DFT results

compound, space group, case, functional, remark, result
Mo5Ta3, P-4m2, -, r2SCAN+SOC, -, ΔHf -0.12 eV atom⁻¹
As2Nb5P4Ta, Imm2, -2% biaxial strain in the (001) plane, PET-OMAD-S (machine-learned potential), -, lowest optical-branch frequency at the BZ center (negative for an imaginary mode) 54.65 cm-1
K2NiF4-type F4MgRb2, I4/mmm, -, DD-PBE0, doubtful: the differences between the cells may be largely numerical noise or rounding, calculated electronic band gap 11.96 eV
Nb2Pd3, Immm, -1.5% uniaxial strain along [010], MACE-MPA-0 (machine-learned potential), -, lowest optical-branch frequency at the BZ center (negative for an imaginary mode) 74.80 cm-1
AuCa2Pd, P4/mmm, -, r2SCAN, -, "near-Fermi-level density of states (DOS, window half-width ≈ 0.2 eV) 0.439 states/eV per atom; Fermi velocity averaged over the Fermi surface 6.890 10⁵ m/s; polarization-averaged intraband plasma energy 5.570 eV; intraband plasma frequency ωp (E ∥ ab) 5.499 eV; unscreened plasma frequency along c 5.709 eV; ρ0λ averaged over transport directions 14.10 10⁻¹⁶ Ω m²"
Sr2ZnI6, C2/m, -, r2SCAN+rVV10, -, Zn-site bond length averaged over the 6 nearest neighbours 2.938 Å
CuPd2Sn4, R-3m, -1.6% biaxial strain in the (10-10) plane, r2SCAN, -, lowest optical-branch frequency at the BZ center (negative for an imaginary mode) 50.17 cm-1
Ag2BaPt3, P6/mmm, -, rev-vdW-DF2, doubtful: it includes the strain energy of another functional's geometry, ΔHf -0.41 eV atom⁻¹